[r²SCAN] Sr₂AuIn₇ (space group #115): reflectivity at 450 nm = 65 %, reflectivity at 550 nm = 61 %, reflectivity at 633 nm = 61 %, reflectivity at 650 nm = 61 %
[r²SCAN] Ti₄Mn₃Au (space group #123): reflectivity at 450 nm = 52 %, reflectivity at 550 nm = 55 %, reflectivity at 633 nm = 52 %, reflectivity at 650 nm = 53 %
[r²SCAN] La₃In₃AlGe₂ (space group #189): reflectivity at 450 nm = 59 %, reflectivity at 550 nm = 56 %, reflectivity at 633 nm = 52 %, reflectivity at 650 nm = 53 %
[r²SCAN] LuPdGa₂ (space group #63): reflectivity at 450 nm = 49 %, reflectivity at 550 nm = 54 %, reflectivity at 633 nm = 55 %, reflectivity at 650 nm = 55 %
[r²SCAN] CrMnIr₆ (space group #123): reflectivity at 450 nm = 68 %, reflectivity at 550 nm = 65 %, reflectivity at 633 nm = 63 %, reflectivity at 650 nm = 62 %
[r²SCAN] BaPt₂P₂ (space group #129): reflectivity at 450 nm = 41 %, reflectivity at 550 nm = 46 %, reflectivity at 633 nm = 46 %, reflectivity at 650 nm = 47 %
[r²SCAN] Mg₂NiGa₈ (space group #123): reflectivity at 450 nm = 78 %, reflectivity at 550 nm = 79 %, reflectivity at 633 nm = 81 %, reflectivity at 650 nm = 81 %
[r²SCAN] Ti₁₀GeSb₆ (space group #162): reflectivity at 450 nm = 41 %, reflectivity at 550 nm = 48 %, reflectivity at 633 nm = 51 %, reflectivity at 650 nm = 52 %
[r²SCAN] Ni₅S₄ (space group #121): reflectivity at 450 nm = 47 %, reflectivity at 550 nm = 55 %, reflectivity at 633 nm = 57 %, reflectivity at 650 nm = 59 %
[r²SCAN] Zr₄Ag₃Au (space group #99): reflectivity at 450 nm = 63 %, reflectivity at 550 nm = 56 %, reflectivity at 633 nm = 54 %, reflectivity at 650 nm = 54 %
[r²SCAN] Ba₂PtAu₃Ge₄ (space group #115): reflectivity at 450 nm = 43 %, reflectivity at 550 nm = 56 %, reflectivity at 633 nm = 52 %, reflectivity at 650 nm = 52 %
[r2SCAN+rVV10] CoInSn2Te (space group P4/mmm): reflectivity at 450 nm = 62 %, reflectivity at 550 nm = 61 %, reflectivity at 633 nm = 57 %, reflectivity at 650 nm = 57 %
[r²SCAN] BaSrPt2 (space group Amm2): reflectivity at 450 nm = 45 %, reflectivity at 550 nm = 42 %, reflectivity at 633 nm = 42 %, reflectivity at 650 nm = 43 %
[r²SCAN] ScTa2Pt9 (space group P4/mmm): reflectivity at 450 nm = 59 %, reflectivity at 550 nm = 57 %, reflectivity at 633 nm = 55 %, reflectivity at 650 nm = 54 %
[r²SCAN] TmPtP (space group P-6m2): reflectivity at 450 nm = 38 %, reflectivity at 550 nm = 43 %, reflectivity at 633 nm = 46 %, reflectivity at 650 nm = 46 %
[r²SCAN] Ti₄Nb₃Pt₂ (space group #164): reflectivity at 450 nm = 63 %, reflectivity at 550 nm = 67 %, reflectivity at 633 nm = 70 %, reflectivity at 650 nm = 70 %
[r²SCAN] TiV₅Mn₄ (space group #123): reflectivity at 450 nm = 50 %, reflectivity at 550 nm = 48 %, reflectivity at 633 nm = 48 %, reflectivity at 650 nm = 49 %
[r²SCAN] V₄Ga₂N (space group #141): reflectivity at 450 nm = 48 %, reflectivity at 550 nm = 55 %, reflectivity at 633 nm = 57 %, reflectivity at 650 nm = 57 %
[r²SCAN] FrZn₂F₆ (space group #162): reflectivity at 450 nm = 2 %, reflectivity at 550 nm = 15 %, reflectivity at 633 nm = 12 %, reflectivity at 650 nm = 11 %
[r²SCAN] Ag₃Au₈Zn₂ (space group #65): reflectivity at 450 nm = 61 %, reflectivity at 550 nm = 79 %, reflectivity at 633 nm = 79 %, reflectivity at 650 nm = 79 %
[r²SCAN] Au₅GeBi₂ (space group #8): reflectivity at 450 nm = 64 %, reflectivity at 550 nm = 67 %, reflectivity at 633 nm = 65 %, reflectivity at 650 nm = 65 %
[r²SCAN] Y2Co2SnC (space group Immm): reflectivity at 450 nm = 39 %, reflectivity at 550 nm = 49 %, reflectivity at 633 nm = 51 %, reflectivity at 650 nm = 51 %
[r²SCAN] Pr₃Ni₆Si₂ (space group #229): reflectivity at 450 nm = 51 %, reflectivity at 550 nm = 60 %, reflectivity at 633 nm = 69 %, reflectivity at 650 nm = 69 %
[r²SCAN] LaCu₄Ga₆ (space group #187): reflectivity at 450 nm = 67 %, reflectivity at 550 nm = 69 %, reflectivity at 633 nm = 71 %, reflectivity at 650 nm = 71 %